CoCl2 (cobaltous chloride), sheet, +1.2% equibiaxial in-plane strain / PBEsol / net magnetic moment μ 1.00 μB/atom
Li12ReMoN8 [P-4m2] / PBEsol / net magnetic moment μ 0.05 μB/atom
Cd2MnTe3 [Cm] / LDA / net magnetic moment μ 0.00 μB/atom
BaSrLaRuO6 [R3], (0001) biaxial strain, ε_∥ = -4.5%, ε_⊥ = 0 / AM05 / net magnetic moment μ 0.30 μB/atom
Co2ZnO3 [C2/m], spins ferromagnetic / PBE / net magnetic moment μ 1.00 μB/atom
Gd2CuO4 (gadolinium copper oxide) [I4/mmm], -1.5% [110] uniaxial strain / PBEsol / net magnetic moment μ 2.00 μB/atom
LiV2O4 [P2_1/m], -4.5% strain along [001], no Poisson relaxation / PBEsol / net magnetic moment μ 0.42 μB/atom
AgCrHfS4 [P2/m], +1.6% strain along [100], no Poisson relaxation / PBE / net magnetic moment μ 0.43 μB/atom